Simulation summary

a crystal of WSe2 with tantalum doping of 10^20.65 per cm³, thermally annealed at 425 °C following 1100 °C growth at anion share 0.3 under hydrogen at 10^−3.5 bar was studied in VASP (PBEsol with hybrid band edges), where its log10 of the free hole concentration p in cm⁻³ equals 20.65, its acceptor ionization energy EA equals 0.158 eV, its log₁₀ of the solubility C_sol in cm⁻³ equals 20.84 and its supersaturation Δμ equals -0.125 eV.
WS2 with Nb impurities at 10^20 cm⁻³, grown at 1100 °C under conditions corresponding to 0.9 on a scale from anion-poor (0) to anion-rich (1) was studied in VASP (PBEsol with hybrid band edges), where its log10 of the free hole concentration p in cm⁻³ equals 18.94, its log₁₀ of the solubility C_sol in cm⁻³ equals 20.57 and its supersaturation Δμ equals -0.533 eV.